Calculated properties

With r2SCAN, we obtain for Cu4Zn2Ga3 (#12) a volume-specific absorption cross-section σ_abs/V of a small sphere in H₂O (400–700 nm) of 14 μm²/μm³ and a volume-specific absorption cross-section σ_abs/V of a small sphere in H₂O (700–1350 nm) of 3.0 μm²/μm³. With r2SCAN, we obtain for Ag2GaSn (#123) a volume-specific absorption cross-section σ_abs/V of a small sphere in H₂O (400–700 nm) of 12 μm²/μm³ and a volume-specific absorption cross-section σ_abs/V of a small sphere in H₂O (700–1350 nm) of 2.2 μm²/μm³. Calculations on La2Pt4AlSi3 (P-4m2) with r2SCAN yield a volume-specific absorption cross-section σ_abs/V of a small sphere in H₂O (400–700 nm) of 22 μm²/μm³ and a volume-specific absorption cross-section σ_abs/V of a small sphere in H₂O (700–1350 nm) of 7.2 μm²/μm³. With r2SCAN+rVV10, we obtain for BaPt4Bi12 (#204) a volume-specific absorption cross-section σ_abs/V of a small sphere in H₂O (400–700 nm) of 15 μm²/μm³ and a volume-specific absorption cross-section σ_abs/V of a small sphere in H₂O (700–1350 nm) of 4.3 μm²/μm³. With r2SCAN, we obtain for ScMgNi2 (#225) a volume-specific absorption cross-section σ_abs/V of a small sphere in H₂O (400–700 nm) of 23 μm²/μm³ and a volume-specific absorption cross-section σ_abs/V of a small sphere in H₂O (700–1350 nm) of 6.6 μm²/μm³. With r2SCAN+rVV10, we obtain for LaAsSe (Cmce) a volume-specific absorption cross-section σ_abs/V of a small sphere in H₂O (400–700 nm) of 11 μm²/μm³ and a volume-specific absorption cross-section σ_abs/V of a small sphere in H₂O (700–1350 nm) of 3.7 μm²/μm³. With r2SCAN, we obtain for BaZnIn (#194) a volume-specific absorption cross-section σ_abs/V of a small sphere in H₂O (400–700 nm) of 24 μm²/μm³ and a volume-specific absorption cross-section σ_abs/V of a small sphere in H₂O (700–1350 nm) of 6.6 μm²/μm³. Calculations on BaNiAuSn2 (#129) with r2SCAN yield a volume-specific absorption cross-section σ_abs/V of a small sphere in H₂O (400–700 nm) of 25 μm²/μm³ and a volume-specific absorption cross-section σ_abs/V of a small sphere in H₂O (700–1350 nm) of 6.1 μm²/μm³. With r2SCAN, we obtain for TaFe4Ir (#216) a volume-specific absorption cross-section σ_abs/V of a small sphere in H₂O (400–700 nm) of 12 μm²/μm³ and a volume-specific absorption cross-section σ_abs/V of a small sphere in H₂O (700–1350 nm) of 3.9 μm²/μm³. With r2SCAN, we obtain for ScTaRu2 (#123) a volume-specific absorption cross-section σ_abs/V of a small sphere in H₂O (400–700 nm) of 9.0 μm²/μm³ and a volume-specific absorption cross-section σ_abs/V of a small sphere in H₂O (700–1350 nm) of 4.3 μm²/μm³. With r2SCAN, we obtain for Pr6Mg23C (#225) a volume-specific absorption cross-section σ_abs/V of a small sphere in H₂O (400–700 nm) of 13 μm²/μm³ and a volume-specific absorption cross-section σ_abs/V of a small sphere in H₂O (700–1350 nm) of 4.0 μm²/μm³. With r2SCAN, we obtain for Mg4Pd15Cu (#123) a volume-specific absorption cross-section σ_abs/V of a small sphere in H₂O (400–700 nm) of 18 μm²/μm³ and a volume-specific absorption cross-section σ_abs/V of a small sphere in H₂O (700–1350 nm) of 4.6 μm²/μm³. Calculations on Y2Pd2Zn15 (#166) with r2SCAN yield a volume-specific absorption cross-section σ_abs/V of a small sphere in H₂O (400–700 nm) of 17 μm²/μm³ and a volume-specific absorption cross-section σ_abs/V of a small sphere in H₂O (700–1350 nm) of 3.6 μm²/μm³. Calculations on Pt3CuAl (#63) with r2SCAN yield a volume-specific absorption cross-section σ_abs/V of a small sphere in H₂O (400–700 nm) of 19 μm²/μm³ and a volume-specific absorption cross-section σ_abs/V of a small sphere in H₂O (700–1350 nm) of 4.6 μm²/μm³. Calculations on Sc6Zn23Si (#225) with r2SCAN yield a volume-specific absorption cross-section σ_abs/V of a small sphere in H₂O (400–700 nm) of 14 μm²/μm³ and a volume-specific absorption cross-section σ_abs/V of a small sphere in H₂O (700–1350 nm) of 4.8 μm²/μm³. Calculations on Y6SnP2Te3 (#12) with r2SCAN+rVV10 yield a volume-specific absorption cross-section σ_abs/V of a small sphere in H₂O (400–700 nm) of 13 μm²/μm³ and a volume-specific absorption cross-section σ_abs/V of a small sphere in H₂O (700–1350 nm) of 9.6 μm²/μm³. With r2SCAN, we obtain for YScIn (#194) a volume-specific absorption cross-section σ_abs/V of a small sphere in H₂O (400–700 nm) of 19 μm²/μm³ and a volume-specific absorption cross-section σ_abs/V of a small sphere in H₂O (700–1350 nm) of 5.2 μm²/μm³. Calculations on YScGa2 (#38) with r2SCAN yield a volume-specific absorption cross-section σ_abs/V of a small sphere in H₂O (400–700 nm) of 19 μm²/μm³ and a volume-specific absorption cross-section σ_abs/V of a small sphere in H₂O (700–1350 nm) of 6.5 μm²/μm³. Calculations on Mg3Pt2Ga3 (Cmcm) with r2SCAN yield a volume-specific absorption cross-section σ_abs/V of a small sphere in H₂O (400–700 nm) of 22 μm²/μm³ and a volume-specific absorption cross-section σ_abs/V of a small sphere in H₂O (700–1350 nm) of 3.1 μm²/μm³. Calculations on HfTi5C5 (#12) with r2SCAN yield a volume-specific absorption cross-section σ_abs/V of a small sphere in H₂O (400–700 nm) of 14 μm²/μm³ and a volume-specific absorption cross-section σ_abs/V of a small sphere in H₂O (700–1350 nm) of 5.1 μm²/μm³. With r2SCAN, we obtain for MoCo2Ru (P4/mmm) a volume-specific absorption cross-section σ_abs/V of a small sphere in H₂O (400–700 nm) of 6.8 μm²/μm³ and a volume-specific absorption cross-section σ_abs/V of a small sphere in H₂O (700–1350 nm) of 2.4 μm²/μm³. With r2SCAN, we obtain for CaLa3Rh2Si6 (P6/mmm) a volume-specific absorption cross-section σ_abs/V of a small sphere in H₂O (400–700 nm) of 14 μm²/μm³ and a volume-specific absorption cross-section σ_abs/V of a small sphere in H₂O (700–1350 nm) of 6.0 μm²/μm³. With r2SCAN, we obtain for Zn3Ga2Sn (#12) a volume-specific absorption cross-section σ_abs/V of a small sphere in H₂O (400–700 nm) of 6.2 μm²/μm³ and a volume-specific absorption cross-section σ_abs/V of a small sphere in H₂O (700–1350 nm) of 1.6 μm²/μm³. Calculations on zirconium disilicide (#62) with r2SCAN yield a volume-specific absorption cross-section σ_abs/V of a small sphere in H₂O (400–700 nm) of 10 μm²/μm³ and a volume-specific absorption cross-section σ_abs/V of a small sphere in H₂O (700–1350 nm) of 3.9 μm²/μm³.